{"compound": "wurtzite Al₀.₆₇Sc₀.₃₃N with Zn on 12.5% of the cation sites and compensating vacancies on 4.17% of the N sites", "system": "stress-free, one quasi-random Al26Sc16Zn6N46 cell, single domain", "method": "r2SCAN+rVV10", "e33^clamped-ion [C/m2]": -0.39, "ion-relaxation contribution to e33 [C/m2]": 2.90, "clamped-ion elastic stiffness constant c33 [GPa]": 339}
{"compound": "amorphous indium gallium zinc oxide with an atomic ratio of In:Ga:Zn = 5:1:6", "system": "O atom (bonded to 2 In and 1 Zn; to 2 In and 2 Zn without the defect; 2.22 Å from the defect) at an O vacancy (charge +2; the missing O was bonded to 4 In; nearest metals In at 1.8 Å, In at 2.2 Å, In at 2.2 Å, In at 2.8 Å and In at 3.6 Å)", "method": "DFT-r2SCAN", "remark": "such values missed their lab check; a learned potential made the glass; includes a lasting rearrangement of the glass", "¹⁷O quadrupolar coupling constant C_Q [MHz]": 4.84, "quadrupole asymmetry parameter η": 0.40}
{"compound": "polar orthorhombic (Pca21) Hf₀.₅Zr₀.₅O₂ with Sc on 6.25% of the cation sites and compensating vacancies on 1.56% of the O sites", "system": "(001) film at +3% biaxial strain, one quasi-random Hf15Zr15Sc2O63 cell, uniform polarization reversal with oxygen crossing the cation planes, through Pbcm", "method": "HSE06 on r2SCAN+rVV10 geometries", "calculated bandgap energy (at the transition state) [eV]": 4.62}
{"compound": "a-Si₃N₄ with 4.3 NH₂/nm² and 4.3 NH/nm²", "system": "reaction [C5H7O2]* + Ru(tmm)(CO)3 → [C5H7O2]Ru(tmm)(CO)2* + CO (Ru(tmm)(CO)3 = tricarbonyl(trimethylenemethane)ruthenium) at a full inhibitor layer of acetylacetone (enol) (bound by Hacac + NH2* → C5H7O2* + NH3; 3.4 per nm²), less one molecule per cell,, 1.16 nm² cell, gas at 10 Pa", "method": "transition-state theory on optB88-vdW//r2SCAN+rVV10", "remark": "not checked against measurements; its edge-sharing tetrahedra may be unusually reactive; one patch of a glass that a learned potential made; the slab has a lower form; with estimated vibrations", "log10 of the desorption rate constant of the gaseous product in s⁻¹ at 250 °C": 12.7}
{"compound": "missing O atom near the interface of amorphous HfO₂ with amorphous InGaZnO₄", "system": "0.0 Å into the amorphous HfO2 from interface 1, at a site bonded to 2 Hf + 1 In + 1 Zn", "method": "DFT-HSE06", "remark": "one site in one model; one charge is only metastable; includes a wider rearrangement of the stack; not converged with the cell's size; this method missed its lab check", "thermodynamic transition level ε(+1/0) relative to the valence band maximum of amorphous InGaZnO₄ [eV]": 2.69, "trap level (+1/0) below EC of a-InGaZnO₄ [eV]": -0.06, "thermodynamic transition level ε(+1/0) relative to the valence band maximum of amorphous HfO₂ [eV]": 2.42, "trap level (+1/0) below EC of a-HfO₂ [eV]": 3.13}
{"compound": "amorphous indium gallium zinc oxide with an atomic ratio of In:Ga:Zn = 2:3:1", "system": "O atom (neighbours Ga at 1.86 Å (which has 4 O), In at 2.13 Å (6 O), In at 2.18 Å (5 O); 3.17 Å from the defect) at an O vacancy (charge +1; the missing O was bonded to 1 In, 2 Ga and 1 Zn; nearest metals Ga at 1.8 Å, Ga at 2.3 Å, In at 2.3 Å, Zn at 2.8 Å and Ga at 3.4 Å)", "method": "HSE06 on r2SCAN geometries", "remark": "a learned potential made the glass; this form is never the stable one in HSE06", "Ns↑ − Ns↓ in the atom's PAW sphere [electrons]": 0.003, "atomic p spin population (PAW sphere) [electrons]": 0.048}
{"compound": "dissociation of adsorbed MoF₂ into adsorbed MoF and F on I-precovered Mo(110) (6.2 I atoms per nm²)", "system": "1.12 nm² cell", "method": "RPBE//rev-vdW-DF2", "remark": "this method puts whole depositions too far uphill", "reaction energy for separately adsorbed reactants and products [eV]": -0.12}
{"compound": "gas-phase reaction SiBr(CH3)3 → SiBr(CH3)2 + CH3", "method": "a collision-limit estimate on r2SCAN-D4//PBE0-D3(BJ) with Lindemann falloff", "remark": "not checked against measurements", "common logarithm of an upper bound to k in s⁻¹ at 300 °C, N₂ bath gas at 100 Pa": -13.3}
{"compound": "amorphous indium gallium zinc oxide with an atomic ratio of In:Ga:Zn = 5:1:3", "system": "In atom (bonded to 4 O; to 5 O without the defect; 2.58 Å from the defect) at an O vacancy (charge +2; the missing O was bonded to 4 In; nearest metals In at 2.1 Å, In at 2.4 Å, In at 2.5 Å, In at 2.6 Å and Zn at 3.7 Å)", "method": "DFT-r2SCAN", "remark": "such values missed their lab check, which had only other elements; a learned potential made the glass", "¹¹⁵In C_Q [MHz]": 328, "quadrupole asymmetry parameter η": 0.38}
{"compound": "ScAl₃", "space_group": "Pm3̄m", "system": "Sc solute atom at an Al lattice site, coherent TB on (111),, a mirror twin", "method": "PBEsol on rescaled r2SCAN geometries (VASP)", "remark": "not checked against measurements", "E_seg at the site nearest the fault plane, negative for binding [eV]": 0.020, "segregation energy at the lowest-energy site near the fault (negative = bound) [eV]": -0.075}
{"compound": "cleavage of the Ga–Sb bond by HCl in water for the Ga(OH)₂(H₂O)-SbH₂ cluster model of GaSb", "system": "3 further explicit waters, etchant at 1 mol/L, its parts already together, a path on which the metal first binds the new group", "method": "r2SCAN-D4/SMD//B3LYP-D4", "remark": "this method missed its lab check; the metal has fewer neighbors than in many solids, so may react far more easily than its film; the metal may hold too few waters; ωB97M-V's barriers on metals are below measured ones", "Gibbs energy of activation at 25 °C taken as the largest increase from the reactants or any preceding minimum [kJ mol⁻¹]": 90.9, "per-bond log10 TST rate (rate in s⁻¹) for 1 M preassociated etchant at T = 25 °C": -3.1}
{"compound": "sinoite (Si₂N₂O)", "system": "(Hᵢ + Hᵢ) complex, charge +1, spin 1/2, about C1 symmetry, nucleus: N with 3 Si at 1.72 to 1.73 Å, 2.46 Å from the atom with the most spin", "method": "DD-PBE0 on HSE06 geometries", "remark": "this charge is never the stable one", "isotropic hyperfine parameter A_iso of ¹⁴N [MHz]": 8.05, "¹⁴N dipolar HFCC A_dip (A∥ = A_iso + 2A_dip) [MHz]": 2.79, "¹⁴N NQCC [MHz]": -2.05, "spin-up minus spin-down electron count in the atom's Voronoi cell [electrons]": 0.046}
{"compound": "native copper oxide modeled as Cu₂O(100) with 5.6 bridging OH nm⁻²", "system": "reaction [C4H12NSi]* + Ru(tmm)(CO)3 → [C4H12NSi]Ru(tmm)(CO)2* + CO (Ru(tmm)(CO)3 = tricarbonyl(trimethylenemethane)ruthenium) at a full inhibitor layer of bis(dimethylamino)dimethylsilane (bound by SiMe2(NMe2)2 + H* → SiC4H12N* + C2H7N; 1.4 per nm²), 1.43 nm² cell", "method": "r2SCAN+rVV10", "remark": "an unconfirmed saddle", "transition-state Bader charge of the reacting N atom [e]": -1.42, "transition-state Bader charge of the reacting Ru atom [e]": 0.87, "transition-state Bader charge of the reacting C atom [e]": 1.09}
{"compound": "the product complex of the gas-phase reaction SiCl3(CH2CH2CH3) + Si(O)(OSiH3)3 → SiCl3(CH2CH2CH2) + Si(OH)(OSiH3)3", "system": "doublet; second reactant: a molecular model of a non-bridging oxygen, which is an Si-O radical; surface modeled: silica", "method": "ωB97X-D3(BJ)", "entropy with respect to the infinitely separated reactants (298 K, 1 bar) [J/(mol K)]": -193.8, "Hirshfeld charge of the first reactant fragment [e]": 0.28, "summed atomic spin populations Σρ_spin of the reactant 1 fragment": 0.96}
{"compound": "reaction Ru(dmbd)(CO)3(g) + 3 O2(g) → Ru(s) + 9 CO(g) + 5 H2(g)", "system": "dmbd: 2,3-dimethylbutadiene", "method": "rev-vdW-DF2", "remark": "this method missed its lab check, putting depositions too far uphill", "reaction energy (electronic) [eV]": -0.99, "Gibbs free energy change at 200 °C for gaseous reactants and products each at 1 bar [eV]": -9.10, "Gibbs free energy change at 300 °C for gaseous reactants and products each at 1 bar [eV]": -10.50, "Gibbs free energy change at 400 °C for gaseous reactants and products each at 1 bar [eV]": -11.91}
{"compound": "amorphous MoO3 with 4.1 OH per nm² (a model of molybdenum's native oxide)", "system": "MoOF4 adsorbed, 1.46 nm² cell, gas at 10 Pa", "method": "transition-state theory on rev-vdW-DF2//r2SCAN+rVV10", "remark": "not checked against measurements; one patch of a glass that a learned potential made", "log10(equilibrium coverage) of the molecularly adsorbed species at 250 °C, as a fraction of sites and with reactions neglected": -5.6}
{"compound": "clean InP(110) surface", "system": "C atom (in C2H6N; bonded to 3 H and N; one of 2 alike) of the adsorbed product of the step Hf(NMe2)4 → Hf(NMe2)3* + NMe2*, coverage 0.68 per nm²", "method": "r2SCAN ΔSCF on r2SCAN+rVV10 geometries", "remark": "its lab check passed, but had no case like this; the product may have lower forms", "C 1s core ionization energy (relative to the vacuum level of the surface with no adsorbate, calibrated using one experimental peak) [eV]": 289.60}
{"compound": "5-layer stack of WS2 in AbA CaC BcB AbA BaB stacking", "system": "sites lettered from the bottom, anions in capitals", "method": "optB86b-vdW", "remark": "not checked against measurements", "cell parameter a (kept at the isolated-layer value) [angstrom]": 3.168, "interlayer binding energy per interface [meV/Å^2]": 25.18, "potential step (top vacuum minus bottom vacuum) [mV]": 172.9, "perpendicular 2D polarization P⊥ (positive from bottom to top) [pC/m]": 1.531}
{"compound": "initially bare monoclinic HfO2(-111), after adsorbing 3.1 HCl per nm²", "system": "removal of one surface atom as H2O(g), 1.31 nm² cell", "method": "rev-vdW-DF2//r2SCAN+rVV10", "remark": "not checked against measurements; a rebuilt layer, which a real surface needn't reach; an upper bound", "ΔE_removal at the most favorable site found, with any ligands drawn from the surface [eV]": 1.95}
{"compound": "AlRu", "space_group": "Pm3̄m", "system": "freestanding 1.04 nm thick membrane with (100) surface orientation, made, 7 atomic layers, both faces Al-terminated", "method": "PBEsol + non-self-consistent spin-orbit coupling on rescaled r2SCAN geometries", "Fermi-level DOS per atom [states/(eV atom)]": 0.541}
{"compound": "amorphous SiO₂ with 4.1 OH/nm²", "system": "reaction MoOF4 → MoOF3* + F* at a full inhibitor layer of (dimethylamino)trimethylsilane (bound by SiMe3(NMe2) + H* → SiC3H9* + C2H7N; 2.8 per nm²), less one molecule per cell,, 1.45 nm² cell", "method": "ωB97M-V//r2SCAN+rVV10", "remark": "not checked against measurements; an unconfirmed saddle; one patch of a glass that a learned potential made; the slab has a lower form", "transition-state energy referenced to the reactants at infinite separation [eV]": 0.09, "activation energy Ea referenced to the adsorbed state [eV]": 0.91, "ΔE‡ shift of the TS level by the inhibitor (inhibited − uninhibited, best site on each) [eV]": 0.32}
{"compound": "gaseous SiHI2⁺", "system": "singlet, cation of: diiodosilyl radical", "method": "ωB97X-D3(BJ)", "ZPE [eV]": 0.284}
{"compound": "amorphous Al2O3 with 7.2 OH per nm²", "system": "surface Al atom (bonded to 5 O; 1.9 Å below the adsorbate-free surface's top heavy atom) beside intact adsorbed CF2, coverage 0.90 per nm²", "method": "r2SCAN on r2SCAN+rVV10 geometries", "remark": "one small patch, and a learned potential made the glass; the surface is metastable, as it has a lower form; at best metastable, as a reacted form is lower; a bond of the surface opens", "net Bader charge of the aluminum atom in the ground state [e]": 2.50, "final-state Bader charge of Al, including the core-hole charge [e]": 2.97}
{"compound": "Mg/O co-substituted wurtzite AlN (2.08% of cation sites Mg, 2.08% of anion sites O)", "system": "stress-free, one quasi-random Al47MgN47O cell, single domain", "method": "r2SCAN+rVV10", "remark": "not checked against measurements", "piezoelectric coefficient e33 [C/m2]": 1.53, "piezoelectric coefficient e31 [C/m2]": -0.61, "piezoelectric coefficient e15 [C/m2]": -0.32, "piezoelectric modulus e31,f of a laterally clamped film [C/m2]": -1.05}